interstitial N$_2$ molecule in amorphous In-Ga-Zn oxide (In:Ga:Zn = 2:1:2), relative to N$_2$ gas with E$_F$ at the conduction band minimum, for a void-adjacent site whose q = 0 configuration is molecular N$_2$ with neither N metal-bound; HISS (remark: a learned potential made the glass; not checked against measurements; without dispersion; one site in one model; includes a lasting rearrangement of the glass); charged-state formation energy (q = 0): 1.74 eV
O vacancy with 2 N replacing 2 neighboring O near the a-SiO$_2$/a-InGaZnO$_4$ interface (model 2), within non-crystalline InGaZnO$_4$, 2.3 Å from interface no. 1; HISS (remark: one site in one model; one charge is only metastable; the glass itself may hold the carrier; involves a charge at which two N have bonded as N2 or its anion; the defect moves or rebonds away from this site; a nearby site is lower; a lower state of another sort isn't counted; includes a wider rearrangement of the stack; an unsure charge correction; its depth differs with its charge; the same calculation in HSE06 missed its lab check); (+5/+4) charge transition level above the VBM of amorphous InGaZnO$_4$: 4.37 eV
surface reaction Al(C$_2$H$_5$)$_3$_ads → Al(C$_2$H$_5$)$_2$_ads + C$_2$H$_5$_ads at the Al/Co-terminated (110) surface of CoAl; RPBE//rev-vdW-DF2 (remark: no saddle, as the path falls straight to the products); top of the proposed energy profile, referenced to the adsorbed reactant: 0.28 eV; apparent activation energy along the proposed path, relative to the reactant in the gas phase: 0.03 eV
glassy In$_2$O$_3$, O atom (bonded to 4 In at 2.08 to 2.33 Å), quenched structure 5, no defects; r2SCAN with semicore states (remark: such values missed their lab check; a learned potential made the glass); ¹⁷O QCC (C_Q): 1.99 MHz